Simulation summary

## orthorhombic GeSi3O8 (Cmmm, no. 65), neutral vacant O site (site 3 of 3), 24-atom supercell, referenced to the pure elements
MACE-MPA-0 (machine-learned potential) results
ΔEf: 5.15 eV